Computed values

At the DFT-r2SCAN level, TaAl3 (space group I4/mmm, no. 139) (D0₂₂, ideal shear in the (110)[1-11] system, relaxed (other stresses zero)) shows an interatomic distance of the most elongated Ta-Al neighbor pair at 0% applied shear strain of 2.861 Å, an interatomic distance of the most elongated Ta-Al neighbor pair at 1.4% applied shear strain of 2.879 Å, an interatomic distance of the most elongated Ta-Al neighbor pair at 3.5% applied shear strain of 2.908 Å, an interatomic distance of the most elongated Ta-Al neighbor pair at 7% applied shear strain of 2.962 Å, an interatomic distance of the most elongated Ta-Al neighbor pair at 10.5% applied shear strain of 3.021 Å and an interatomic distance of the most elongated Ta-Al neighbor pair at 14% applied shear strain of 3.087 Å.